DFT results

The recoil ejection of SiF2(OH) from the surface of HF-modified (4.1 nm⁻²) reconstructed a-SiO₂ surface with OH (single trajectory, recoil energy 15.33 eV, whole SiF₂(OH) group kicked along the outward surface normal, 1 Si–O bond to the surface, group's Si atom 2.76 Å below the topmost atom, 1.45 nm² cell, 0 K) was studied in r2SCAN molecular dynamics (remark: a learned potential made the glass), where its SiF₂(OH) displacement along the outward normal at t = 131.8 fs equals 3.51 Å, its SiF₂(OH) displacement along the outward normal at t = 200.8 fs equals 4.00 Å, its SiF₂(OH) displacement along the outward normal at t = 271.3 fs equals 4.50 Å, its SiF₂(OH) displacement along the outward normal at t = 343.3 fs equals 5.00 Å, its SiF₂(OH) displacement along the outward normal at t = 418.3 fs equals 5.51 Å and its SiF₂(OH) displacement along the outward normal at t = 494.8 fs equals 6.00 Å.